Computed values

Task: estimate the HSEsol+SOC result for Sb₁₂P₂Se₁₄Te₇ (space group P1, triclinic) (intermediate pair configuration).
Answer: computed largest energy gap near the Fermi level 0.508 eV and computed energy of the lowest unoccupied state relative to the highest occupied state 0.508 eV

Q: What does rVV10 give for CoMn₂O₆ (space group P3̄1m, trigonal) (remark: doubtful)?
A: The modulus of rigidity (Hill average) is 43.13 GPa, the Young's modulus E in the Hill approximation is 110.3 GPa, the elastic modulus C11 is 324.6 GPa, the elastic modulus C12 is 82.99 GPa, the elastic modulus C13 is 21.32 GPa and the elastic modulus C33 is 67.63 GPa.

Q: What does HSE06 give for a free-standing 2D crystal of WSTe?
A: The computed largest energy gap near the Fermi level is 1.700 eV and the computed energy of the lowest unoccupied state relative to the highest occupied state is 1.700 eV.

Task: estimate the WC result for a (100) slab of AlScGe (ca. 8 Å thick, in the ordered crystal's own setting, outermost Al sites occupied by Tl).
Answer: near-Fermi-level density of states (DOS, window half-width ≈ 0.2 eV) 0.521 states/eV per atom

Task: estimate the r2SCAN result for the (111) surface of Zr₂Hf₆N (space group Fm3̄m, cubic) (slab thickness = 20.6 Å).
Answer: near-Fermi-level density of states (DOS, window half-width ≈ 0.2 eV) 1.106 states/eV per atom

Q: What does MACE-MPA-0 (machine-learned potential) give for Sc2IrPt (space group P4/mmm)?
A: The bulk modulus B0 is 152 GPa.

Task: estimate the HSE06 result for a Pb-on-Mg substitution (Pb_Mg) in Ti₃MgC (space group Pm3̄m, cubic) (1 out of 7).
Answer: substitution energy -1.1 eV

Q: What does PBEsol give for Zn₄S₃Te (space group I4̄2m, tetragonal)?
A: The bulk modulus B0 is 70 GPa.